Computed values

With MGGAC, we obtain for Pt_Sn in SnTi3 (Pm-3m) (25% Pt doping) a density of states N(E) averaged over approximately EF ± 0.4 eV of 1.235 states/eV per atom. Calculations on Ge_Ti in TiSi2 (P3212) (1/9 substitution) with PBEsol yield a density of states N(E) averaged over approximately EF ± 0.4 eV of 0.417 states/eV per atom. With SCAN, we obtain for a neutral Nb-on-V antisite in HfNb2VN4 (P3m1) (32-atom cell) a density of states N(E) averaged over approximately EF ± 0.4 eV of 0.273 states/eV per atom. Calculations on Mo5Sb4 (I4/m) with r2SCAN yield a density of states N(E) averaged over approximately EF ± 0.4 eV of 0.567 states/eV per atom. With LDA, we obtain for PtRh2 (P-3m1) a density of states N(E) averaged over approximately EF ± 0.4 eV of 1.537 states/eV per atom. With PBEsol, we obtain for neutral Zn_Ti in Al3ZnTi2 (P63/mmc) (36-site supercell) a density of states N(E) averaged over approximately EF ± 0.4 eV of 0.625 states/eV per atom. With HISS, we obtain for TaHf4SSe9 (P1) a density of states N(E) averaged over approximately EF ± 0.4 eV of 0.197 states/eV per atom. With HSE06, we obtain for Hf substituting for Ta (next to 8 W) in Ta4W3Ir (Pmmm) (6.25% Hf) a density of states N(E) averaged over approximately EF ± 0.4 eV of 0.438 states/eV per atom. With HSEsol, we obtain for TiNi6SiGe3 (P-6m2) a density of states N(E) averaged over approximately EF ± 0.4 eV of 0.374 states/eV per atom and an enthalpy of mixing ΔH_mix from the P-6m2 end members Ni6TiGe4 and Ni6TiSi4 of -14.34 meV atom⁻¹. With PBEsol, we obtain for B_C (site 3 of 4) in TaSi3C4 (P3m1) (1/16 substitution) (remark: doubtful: the average over energy may be far from the value at the Fermi level itself, and can even change the other way) a density of states N(E) averaged over approximately EF ± 0.4 eV of 0.225 states/eV per atom. With LDA, we obtain for δ-Al3Ni2 (P-3m1) a density of states N(E) averaged over approximately EF ± 0.4 eV of 0.283 states/eV per atom. With HSE06, we obtain for Ge_In (10-fold site) in In11Sr3 (C2/m) (1/22 substitution) a density of states N(E) averaged over approximately EF ± 0.4 eV of 0.340 states/eV per atom. Calculations on Ca_Sr in SnGa4Pt3Sr2 (P-4m2) (1/8 substitution) with HSE12s yield a density of states N(E) averaged over approximately EF ± 0.4 eV of 0.393 states/eV per atom. With HSEsol, we obtain for Al2ZnY3 (P4/mmm) a density of states N(E) averaged over approximately EF ± 0.4 eV of 0.409 states/eV per atom. Calculations on F_O (site 8 of 8) in Ti2NbHfO8 (Pmm2) (1/16 substitution) with LDA yield a density of states N(E) averaged over approximately EF ± 0.4 eV of 0.341 states/eV per atom. Calculations on a neutral Au vacancy in GdAuCu4 (F-43m) (24-atom cell) with PBEsol+U+SOC yield a density of states N(E) averaged over approximately EF ± 0.4 eV of 0.453 states/eV per atom, a net μ_spin per cell of 28.48 μB, a maximum site-projected spin moment of 6.874 μB and a highest atom-resolved orbital moment mL in absolute value of 0.006 μB. With r2SCAN, we obtain for neutral V_Pt (next to 4 Ga and 8 Pt) in GaPt6Ti (P4/mmm) (32-site supercell) a density of states N(E) averaged over approximately EF ± 0.4 eV of 0.469 states/eV per atom. With PBEsol, we obtain for Pt4RhV5 (P4/mmm) a density of states N(E) averaged over approximately EF ± 0.4 eV of 0.855 states/eV per atom. Calculations on neutral Y_Sn in SnAl4Y (F-43m) (48-site supercell) with optB88-vdW yield a density of states N(E) averaged over approximately EF ± 0.4 eV of 0.558 states/eV per atom. With PBEsol, we obtain for IrMn3 (Fm-3m) (remark: doubtful) a density of states N(E) averaged over approximately EF ± 0.4 eV of 0.951 states/eV per atom, a spin polarization ratio near the Fermi energy of 56.96 % and a maximum site-projected spin moment of 2.927 μB. Measurements on IrMn3 (L12 (AuCu3 type), Pm-3m) find an ordered moment of 2.6 μB (for Mn). Calculations on neutral V_Zn in ZnAg2Sr (R3m) (32-site supercell) with LDA yield a density of states N(E) averaged over approximately EF ± 0.4 eV of 0.435 states/eV per atom. With r2SCAN, we obtain for neutral Ni_Zr in InNiZrSe3 (Cmcm) (36-site supercell) a density of states N(E) averaged over approximately EF ± 0.4 eV of 0.606 states/eV per atom. With r2SCAN, we obtain for neutral V_Zr (next to 4 C and 2 N) in Nb5Zr3C4N4 (P1) (32-site supercell) a density of states N(E) averaged over approximately EF ± 0.4 eV of 0.331 states/eV per atom. With PBEsol, we obtain for neutral Sb_i in half-Heusler MnNiSb (F-43m) (24-site supercell) a density of states N(E) averaged over approximately EF ± 0.4 eV of 0.463 states/eV per atom, a spin polarization ratio near the Fermi energy of 6.09 %, a net μ_spin per cell of 29.71 μB and a maximum site-projected spin moment of 3.635 μB.